{"formula": "cadmium thioindate", "sg": "I-42m, #121", "case": "+4.5% shear strain between [001] and [100]", "xc": "r2SCAN meta-GGA", "lowest zone-center optical phonon frequency (negative if imaginary) [1/cm]": 67.25, "⟨ε∞⟩": 5.425, "static refractive index n(0) averaged over directions": 2.329, "measured": "unstrained CdIn2S4 (Fd-3m): electronic permittivity 6.5, refractive index 2.55"}
{"formula": "orthorhombic CuSrO2", "case": "-1% biaxial strain in the (010) plane", "xc": "DFT (PBEsol)", "lowest zone-center optical phonon frequency (negative if imaginary) [1/cm]": 81.82}
{"formula": "Ti3PbB (titanium lead boride)", "sg": "Pm-3m, #221", "xc": "DFT (PBEsol)", "lowest zone-center optical phonon frequency (negative if imaginary) [1/cm]": 134.7}
{"formula": "HfW2N", "sg": "P4/nmm", "xc": "DFT (PBEsol)", "lowest zone-center optical phonon frequency (negative if imaginary) [1/cm]": 83.87}
{"formula": "Y2ZnPt3", "sg": "R-3m", "case": "on the lattice of Y2ZnNi3", "xc": "PET-OMat-S (machine-learned potential)", "lowest zone-center optical phonon frequency (negative if imaginary) [1/cm]": 46.45}
{"formula": "Al3GaAs3Sb", "sg": "Cm, #8", "case": "-0.5% biaxial strain in the (100) plane", "xc": "DFT (PBEsol)", "lowest zone-center optical phonon frequency (negative if imaginary) [1/cm]": 52.92}
{"formula": "PrAuPb", "sg": "P63mc", "xc": "PET-OMat-S (machine-learned potential)", "lowest zone-center optical phonon frequency (negative if imaginary) [1/cm]": 50.85}
{"formula": "Zr3SiO", "sg": "Cmcm, #63", "xc": "MACE-MPA-0 (machine-learned potential)", "lowest zone-center optical phonon frequency (negative if imaginary) [1/cm]": 103.1}